Calculated properties

crystal & symmetry & functional & net spin moment [μ_B/atom] \\
\hline
CaBaGeO₄ & #62 & r2SCAN+rVV10 & 0.00 \\